Relaxed structures from a DFT study of TaH3Cp2 adsorbed on N-terminated ε-TaN(10-11)

They can include metastable forms and reference structures, such as a clean host or a free molecule. Learned potentials proposed many of the starting structures, and made any amorphous part.

A slab (C10H13N84Ta85), relaxed in rev-vdW-DF2 with the first 98 atoms held:
192
Lattice="14.9646 0 0 -5.2147 13.088 0 0 0 27.5" pbc="T T F"
N 11.251 1.442 6
N 1.955 3.312 6
N 7.623 5.182 6
N -1.673 7.051 6
N 3.996 8.921 6
N 9.664 10.791 6
N 0.368 12.661 6
Ta 7.607 0.112 6.553
Ta 13.276 1.981 6.553
Ta 3.98 3.851 6.553
Ta 9.648 5.721 6.553
Ta 0.352 7.59 6.553
Ta 6.02 9.46 6.553
Ta -3.276 11.33 6.553
N 3.023 0.073 6.961
Ta 1.599 1.541 6.961
N 8.692 1.943 6.961
Ta 7.267 3.411 6.961
N -0.604 3.812 6.961
Ta -2.029 5.281 6.961
N 5.064 5.682 6.961
Ta 3.64 7.15 6.961
N 10.732 7.552 6.961
Ta 9.308 9.02 6.961
N 1.436 9.422 6.961
Ta 0.012 10.89 6.961
N 7.105 11.291 6.961
Ta 5.68 12.76 6.961
Ta 4.886 1.101 7.369
Ta 10.555 2.971 7.369
Ta 1.259 4.841 7.369
Ta 6.927 6.711 7.369
Ta -2.369 8.58 7.369
Ta 3.3 10.45 7.369
Ta 8.968 12.32 7.369
N -0.182 1.239 7.922
N 5.487 3.109 7.922
N 11.155 4.979 7.922
N 1.859 6.848 7.922
N 7.527 8.718 7.922
N -1.769 10.588 7.922
N 3.9 12.457 7.922
N 6.716 0.673 8.447
N 12.385 2.542 8.447
N 3.089 4.412 8.447
N 8.757 6.282 8.447
N -0.539 8.151 8.447
N 5.129 10.021 8.447
N -4.167 11.891 8.447
Ta 8.741 1.212 9
Ta -0.555 3.081 9
Ta 5.113 4.951 9
Ta 10.782 6.821 9
Ta 1.486 8.69 9
Ta 7.154 10.56 9
Ta -2.142 12.43 9
Ta 12.029 0.772 9.408
N 4.157 1.173 9.408
Ta 2.733 2.641 9.408
N 9.826 3.043 9.408
Ta 8.401 4.511 9.408
N 0.529 4.912 9.408
Ta -0.895 6.381 9.408
N 6.198 6.782 9.408
Ta 4.773 8.251 9.408
N -3.098 8.652 9.408
Ta 10.442 10.12 9.408
N 2.57 10.521 9.408
Ta 1.146 11.99 9.408
N 8.239 12.391 9.408
Ta 0.352 0.332 9.816
Ta 6.02 2.201 9.816
Ta 11.689 4.071 9.816
Ta 2.393 5.941 9.816
Ta 8.061 7.811 9.816
Ta -1.235 9.68 9.816
Ta 4.433 11.55 9.816
N 10.248 0.469 10.369
N 0.952 2.339 10.369
N 6.62 4.209 10.369
N 12.289 6.078 10.369
N 2.993 7.948 10.369
N 8.661 9.818 10.369
N -0.635 11.688 10.369
N 7.85 1.772 10.894
N -1.446 3.642 10.894
N 4.223 5.512 10.894
N 9.891 7.382 10.894
N 0.595 9.251 10.894
N 6.263 11.121 10.894
N -3.033 12.991 10.894
Ta 4.206 0.442 11.447
Ta 9.875 2.312 11.447
Ta 0.579 4.181 11.447
Ta 6.247 6.051 11.447
Ta -3.049 7.921 11.447
Ta 2.619 9.79 11.447
Ta 8.288 11.66 11.447
Ta 9.558 5.604 11.849
N 1.663 6.027 11.827
Ta 0.239 7.485 11.842
N 7.333 7.877 11.845
N 14.592 0.391 11.857
Ta 13.17 1.864 11.852
N 5.285 2.275 11.867
Ta 3.873 3.748 11.868
N 10.972 4.133 11.859
Ta 5.911 9.342 11.86
N -1.959 9.742 11.858
Ta -3.371 11.213 11.854
N 3.711 11.61 11.863
Ta 2.299 13.084 11.855
Ta 1.493 1.433 12.264
Ta 7.153 3.304 12.27
Ta 12.824 5.164 12.274
Ta 3.536 7.053 12.257
Ta 9.198 8.908 12.262
Ta -0.104 10.787 12.265
Ta 5.567 12.64 12.27
N 11.388 1.567 12.797
N 2.089 3.457 12.805
N 7.776 5.312 12.778
N -1.543 7.178 12.802
N 4.123 9.049 12.804
N 9.804 10.915 12.791
N 0.508 12.803 12.796
N 8.972 2.825 13.335
N 5.367 6.554 13.339
N 11.011 8.434 13.334
N 1.714 10.329 13.32
N 7.381 12.162 13.345
N 3.308 0.969 13.372
N -0.312 4.694 13.387
Ta 5.376 1.626 13.943
Ta 11.049 3.464 13.928
Ta 1.757 5.389 13.857
Ta 7.443 7.208 13.905
Ta -1.878 9.071 13.939
Ta 3.804 10.92 13.946
Ta 9.448 12.806 13.926
N 2.746 7.188 14.226
Ta 1.295 8.555 14.248
Ta 8.563 1.027 14.277
N 0.749 1.505 14.291
Ta -0.744 2.862 14.275
N 6.456 3.438 14.334
N 12.098 5.286 14.329
Ta 10.607 6.646 14.28
N 8.475 9.029 14.319
Ta 6.951 10.355 14.275
N -0.814 10.898 14.328
Ta -2.323 12.235 14.266
N 4.846 12.752 14.329
Ta 4.972 4.84 14.414
Ta 11.948 0.733 14.597
Ta 8.328 4.472 14.585
Ta -0.999 6.358 14.595
Ta 10.368 10.081 14.594
Ta 1.072 11.964 14.592
Ta 2.59 2.583 14.653
Ta 4.711 8.106 14.677
N 6.803 0.705 15.16
N 12.472 2.56 15.171
N 3.093 4.498 15.183
N 8.841 6.305 15.165
N -0.435 8.188 15.166
N 5.215 9.991 15.166
N -4.083 11.909 15.152
H 0.891 3.577 15.447
H 0.931 5.844 15.577
H 6.697 5.529 16.528
C 4.64 6.504 16.454
H 2.405 2.721 16.678
C 5.624 5.412 16.702
Ta 1.829 4.543 16.836
H -1.367 4.769 16.834
H 5.105 7.5 16.755
C 3.443 6.139 17.354
C 5.07 4.429 17.499
C -0.514 4.698 17.516
H -0.3 2.47 17.707
H 5.571 3.503 17.785
H 3.037 6.963 17.948
C 0.015 3.466 18.011
C 3.777 4.841 17.986
H -0.014 6.832 18.011
C 0.152 5.77 18.18
C 1 3.782 18.984
H 3.57 4.586 19.027
C 1.078 5.2 19.084
H 1.595 3.065 19.541
H 1.756 5.759 19.722

A slab (C10H13N84Ta85), relaxed in rev-vdW-DF2 with the first 98 atoms held:
192
Lattice="14.9646 0 0 -5.2147 13.088 0 0 0 27.5" pbc="T T F"
N 11.251 1.442 6
N 1.955 3.312 6
N 7.623 5.182 6
N -1.673 7.051 6
N 3.996 8.921 6
N 9.664 10.791 6
N 0.368 12.661 6
Ta 7.607 0.112 6.553
Ta 13.276 1.981 6.553
Ta 3.98 3.851 6.553
Ta 9.648 5.721 6.553
Ta 0.352 7.59 6.553
Ta 6.02 9.46 6.553
Ta -3.276 11.33 6.553
N 3.023 0.073 6.961
Ta 1.599 1.541 6.961
N 8.692 1.943 6.961
Ta 7.267 3.411 6.961
N -0.604 3.812 6.961
Ta -2.029 5.281 6.961
N 5.064 5.682 6.961
Ta 3.64 7.15 6.961
N 10.732 7.552 6.961
Ta 9.308 9.02 6.961
N 1.436 9.422 6.961
Ta 0.012 10.89 6.961
N 7.105 11.291 6.961
Ta 5.68 12.76 6.961
Ta 4.886 1.101 7.369
Ta 10.555 2.971 7.369
Ta 1.259 4.841 7.369
Ta 6.927 6.711 7.369
Ta -2.369 8.58 7.369
Ta 3.3 10.45 7.369
Ta 8.968 12.32 7.369
N -0.182 1.239 7.922
N 5.487 3.109 7.922
N 11.155 4.979 7.922
N 1.859 6.848 7.922
N 7.527 8.718 7.922
N -1.769 10.588 7.922
N 3.9 12.457 7.922
N 6.716 0.673 8.447
N 12.385 2.542 8.447
N 3.089 4.412 8.447
N 8.757 6.282 8.447
N -0.539 8.151 8.447
N 5.129 10.021 8.447
N -4.167 11.891 8.447
Ta 8.741 1.212 9
Ta -0.555 3.081 9
Ta 5.113 4.951 9
Ta 10.782 6.821 9
Ta 1.486 8.69 9
Ta 7.154 10.56 9
Ta -2.142 12.43 9
Ta 12.029 0.772 9.408
N 4.157 1.173 9.408
Ta 2.733 2.641 9.408
N 9.826 3.043 9.408
Ta 8.401 4.511 9.408
N 0.529 4.912 9.408
Ta -0.895 6.381 9.408
N 6.198 6.782 9.408
Ta 4.773 8.251 9.408
N -3.098 8.652 9.408
Ta 10.442 10.12 9.408
N 2.57 10.521 9.408
Ta 1.146 11.99 9.408
N 8.239 12.391 9.408
Ta 0.352 0.332 9.816
Ta 6.02 2.201 9.816
Ta 11.689 4.071 9.816
Ta 2.393 5.941 9.816
Ta 8.061 7.811 9.816
Ta -1.235 9.68 9.816
Ta 4.433 11.55 9.816
N 10.248 0.469 10.369
N 0.952 2.339 10.369
N 6.62 4.209 10.369
N 12.289 6.078 10.369
N 2.993 7.948 10.369
N 8.661 9.818 10.369
N -0.635 11.688 10.369
N 7.85 1.772 10.894
N -1.446 3.642 10.894
N 4.223 5.512 10.894
N 9.891 7.382 10.894
N 0.595 9.251 10.894
N 6.263 11.121 10.894
N -3.033 12.991 10.894
Ta 4.206 0.442 11.447
Ta 9.875 2.312 11.447
Ta 0.579 4.181 11.447
Ta 6.247 6.051 11.447
Ta -3.049 7.921 11.447
Ta 2.619 9.79 11.447
Ta 8.288 11.66 11.447
Ta 13.179 1.866 11.848
N 1.668 6.017 11.85
Ta 5.915 9.343 11.85
N 3.709 11.616 11.849
N 14.593 0.391 11.852
N 5.291 2.27 11.863
Ta 3.877 3.746 11.869
N 10.967 4.135 11.859
Ta 9.553 5.605 11.852
Ta 0.252 7.484 11.857
N 7.328 7.872 11.854
N -1.959 9.742 11.858
Ta -3.374 11.212 11.853
Ta 2.295 13.084 11.85
Ta 1.491 1.428 12.253
Ta 7.156 3.3 12.267
Ta 12.822 5.167 12.271
Ta 3.537 7.048 12.275
Ta 9.194 8.904 12.267
Ta -0.103 10.78 12.268
Ta 5.57 12.651 12.262
N 11.396 1.579 12.791
N 2.08 3.451 12.804
N 7.766 5.314 12.791
N -1.535 7.18 12.804
N 4.128 9.058 12.793
N 9.803 10.914 12.791
N 0.51 12.793 12.793
N 3.308 0.946 13.344
N 8.969 2.829 13.339
N 11.013 8.436 13.336
N 1.714 10.308 13.33
N 7.385 12.179 13.332
N -0.321 4.695 13.365
N 5.35 6.564 13.382
Ta 5.379 1.606 13.936
Ta 11.05 3.469 13.928
Ta 1.739 5.349 13.903
Ta 7.42 7.205 13.93
Ta -1.869 9.067 13.937
Ta 3.802 10.957 13.914
Ta 9.453 12.807 13.924
Ta 6.974 10.376 14.249
Ta 8.564 1.033 14.27
N 0.758 1.504 14.273
Ta -0.71 2.882 14.278
N 6.418 3.431 14.319
Ta 4.91 4.762 14.293
N 12.097 5.289 14.332
Ta 10.604 6.648 14.278
N 2.786 7.159 14.273
Ta 1.322 8.543 14.299
N 8.473 9.022 14.324
N -0.818 10.9 14.329
Ta -2.324 12.239 14.272
N 4.851 12.776 14.314
Ta 11.957 0.744 14.592
Ta 2.609 2.555 14.618
Ta 8.318 4.483 14.597
Ta -0.996 6.349 14.599
Ta 10.364 10.082 14.596
Ta 1.076 11.96 14.592
Ta 4.679 8.206 14.691
N 5.231 10.082 15.125
N 6.806 0.701 15.156
N 12.488 2.569 15.155
N 3.117 4.46 15.246
N 8.845 6.307 15.162
N -0.441 8.177 15.173
N -4.084 11.908 15.158
H 0.802 5.702 15.587
H 2.063 2.53 16.45
Ta 1.686 4.301 16.815
H -1.564 4.577 16.862
C 4.398 8.014 17.014
H -0.587 2.085 17.089
H 5.381 8.483 17.123
C 3.131 8.705 17.124
H 3 9.782 17.063
C 4.155 6.639 17.237
H 4.916 5.87 17.368
C 2.147 7.757 17.407
C -0.719 4.29 17.49
C 2.764 6.46 17.467
C -0.221 2.962 17.618
H 1.094 7.977 17.576
H 3.137 3.805 17.706
H 2.506 5.707 18.239
C -0.008 5.119 18.397
H -0.163 6.186 18.539
C 0.795 2.97 18.611
H 1.37 2.11 18.939
C 0.925 4.302 19.099
H 1.597 4.625 19.889

A slab (C10H13N84Ta85), relaxed in rev-vdW-DF2 with the first 98 atoms held:
192
Lattice="14.9646 0 0 -5.2147 13.088 0 0 0 27.5" pbc="T T F"
N 11.251 1.442 6
N 1.955 3.312 6
N 7.623 5.182 6
N -1.673 7.051 6
N 3.996 8.921 6
N 9.664 10.791 6
N 0.368 12.661 6
Ta 7.607 0.112 6.553
Ta 13.276 1.981 6.553
Ta 3.98 3.851 6.553
Ta 9.648 5.721 6.553
Ta 0.352 7.59 6.553
Ta 6.02 9.46 6.553
Ta -3.276 11.33 6.553
N 3.023 0.073 6.961
Ta 1.599 1.541 6.961
N 8.692 1.943 6.961
Ta 7.267 3.411 6.961
N -0.604 3.812 6.961
Ta -2.029 5.281 6.961
N 5.064 5.682 6.961
Ta 3.64 7.15 6.961
N 10.732 7.552 6.961
Ta 9.308 9.02 6.961
N 1.436 9.422 6.961
Ta 0.012 10.89 6.961
N 7.105 11.291 6.961
Ta 5.68 12.76 6.961
Ta 4.886 1.101 7.369
Ta 10.555 2.971 7.369
Ta 1.259 4.841 7.369
Ta 6.927 6.711 7.369
Ta -2.369 8.58 7.369
Ta 3.3 10.45 7.369
Ta 8.968 12.32 7.369
N -0.182 1.239 7.922
N 5.487 3.109 7.922
N 11.155 4.979 7.922
N 1.859 6.848 7.922
N 7.527 8.718 7.922
N -1.769 10.588 7.922
N 3.9 12.457 7.922
N 6.716 0.673 8.447
N 12.385 2.542 8.447
N 3.089 4.412 8.447
N 8.757 6.282 8.447
N -0.539 8.151 8.447
N 5.129 10.021 8.447
N -4.167 11.891 8.447
Ta 8.741 1.212 9
Ta -0.555 3.081 9
Ta 5.113 4.951 9
Ta 10.782 6.821 9
Ta 1.486 8.69 9
Ta 7.154 10.56 9
Ta -2.142 12.43 9
Ta 12.029 0.772 9.408
N 4.157 1.173 9.408
Ta 2.733 2.641 9.408
N 9.826 3.043 9.408
Ta 8.401 4.511 9.408
N 0.529 4.912 9.408
Ta -0.895 6.381 9.408
N 6.198 6.782 9.408
Ta 4.773 8.251 9.408
N -3.098 8.652 9.408
Ta 10.442 10.12 9.408
N 2.57 10.521 9.408
Ta 1.146 11.99 9.408
N 8.239 12.391 9.408
Ta 0.352 0.332 9.816
Ta 6.02 2.201 9.816
Ta 11.689 4.071 9.816
Ta 2.393 5.941 9.816
Ta 8.061 7.811 9.816
Ta -1.235 9.68 9.816
Ta 4.433 11.55 9.816
N 10.248 0.469 10.369
N 0.952 2.339 10.369
N 6.62 4.209 10.369
N 12.289 6.078 10.369
N 2.993 7.948 10.369
N 8.661 9.818 10.369
N -0.635 11.688 10.369
N 7.85 1.772 10.894
N -1.446 3.642 10.894
N 4.223 5.512 10.894
N 9.891 7.382 10.894
N 0.595 9.251 10.894
N 6.263 11.121 10.894
N -3.033 12.991 10.894
Ta 4.206 0.442 11.447
Ta 9.875 2.312 11.447
Ta 0.579 4.181 11.447
Ta 6.247 6.051 11.447
Ta -3.049 7.921 11.447
Ta 2.619 9.79 11.447
Ta 8.288 11.66 11.447
Ta 3.872 3.742 11.848
N 1.669 6.019 11.839
Ta 0.25 7.481 11.845
N 14.594 0.392 11.856
Ta 13.179 1.865 11.852
N 5.291 2.273 11.86
N 10.971 4.134 11.857
Ta 9.558 5.607 11.852
N 7.33 7.871 11.856
Ta 5.913 9.345 11.856
N -1.961 9.742 11.86
Ta -3.374 11.212 11.854
N 3.711 11.612 11.854
Ta 2.297 13.083 11.853
Ta 1.492 1.43 12.261
Ta 7.159 3.3 12.266
Ta 12.822 5.168 12.267
Ta 3.539 7.054 12.272
Ta 9.191 8.903 12.273
Ta -0.106 10.782 12.266
Ta 5.566 12.653 12.264
N 11.396 1.576 12.794
N 2.089 3.448 12.808
N 7.775 5.318 12.791
N -1.536 7.18 12.801
N 4.13 9.049 12.809
N 9.803 10.916 12.798
N 0.51 12.795 12.794
N 3.308 0.96 13.348
N 8.977 2.825 13.327
N 11.01 8.438 13.336
N 1.714 10.324 13.321
N 7.379 12.18 13.327
N -0.324 4.695 13.362
N 5.381 6.593 13.386
Ta 5.388 1.605 13.937
Ta 11.058 3.465 13.927
Ta 1.731 5.338 13.884
Ta 7.448 7.185 13.922
Ta -1.883 9.064 13.939
Ta 3.806 10.924 13.928
Ta 9.455 12.814 13.928
N 2.745 7.16 14.228
Ta 1.306 8.546 14.249
Ta 8.568 1.031 14.273
N 0.749 1.519 14.288
Ta -0.723 2.888 14.282
N 6.454 3.413 14.323
Ta 4.985 4.805 14.311
N 12.106 5.284 14.326
Ta 10.623 6.646 14.277
N 8.465 9.023 14.343
Ta 6.968 10.384 14.255
N -0.823 10.898 14.326
Ta -2.318 12.247 14.272
N 4.851 12.77 14.319
Ta 11.956 0.742 14.596
Ta 2.612 2.567 14.64
Ta 8.35 4.459 14.589
Ta -0.991 6.346 14.592
Ta 10.36 10.09 14.607
Ta 1.071 11.959 14.595
Ta 4.63 8.112 14.748
N 5.236 10.058 15.108
N 6.814 0.691 15.159
N 12.488 2.566 15.167
N 3.16 4.461 15.151
N 8.864 6.288 15.165
N -0.425 8.186 15.16
N -4.077 11.908 15.158
H 0.833 5.819 15.497
C 5.031 5.997 16.302
H 1.978 2.761 16.454
C 5.903 7.22 16.483
H 5.578 5.056 16.56
H 6.976 7.187 16.688
Ta 2.08 4.613 16.876
C 3.746 6.183 17.145
C 5.034 8.2 17.095
C 3.729 7.704 17.171
H -1.055 4.24 17.256
H 5.339 9.203 17.381
H 2.9 8.306 17.55
H 3.447 3.749 17.596
C -0.171 4.48 17.844
H -0.055 6.729 17.76
C 0.344 5.782 18.122
H 4.002 5.913 18.2
H 0.523 2.455 18.496
C 0.648 3.534 18.519
C 1.462 5.635 18.988
C 1.655 4.248 19.231
H 2.063 6.445 19.391
H 2.421 3.808 19.862
